Computed values

## SrAgTeCl (space group P4/nmm, tetragonal)
DFT-HSE06 results
theoretical band gap: 2.30 eV

## MgCd₂O₃ (space group Cc, monoclinic)
DFT-r2SCAN results
lattice constant a: 5.967 Å
lattice constant b: 10.46 Å
lattice constant c: 5.923 Å
density: 5.629 g/cm³
mean distance to the nearest neighbour: 2.043 Å
β of the conventional cell: 108.5 °

## RhPt5 (space group Cmmm), +3% biaxial strain in the (010) plane
PBEsol+DMFT results
largest lasting moment of a d shell in the paramagnet: 0.290 μB
largest instantaneous moment of a d shell: 1.310 μB
mass enhancement of the quasiparticles: 1.083

## Sc6SbAs3Se2 (space group C2)
r2SCAN+SOC results
volume: 21.3 Å³/atom

## TiTaCd₂ (space group P4/mmm, tetragonal)
BLYP results
net magnetic moment: 0.25 μB/atom

## AuAs (space group Imma, orthorhombic)
OFR2 results
formation energy: 0.04 eV/atom

## CsZnSbCl₆ (space group P312, trigonal)
DFT-r2SCAN results
formation energy: -1.41 eV/atom

## SrCaHf₂N₄ (space group P4mm, tetragonal), biaxially strained by +1.6% in the (001) plane, cell otherwise fixed
r2SCAN+D3(BJ) results
energy relative to the unstrained cell: 7.442 meV/atom
mean in-plane stress, positive in tension: 4.503 GPa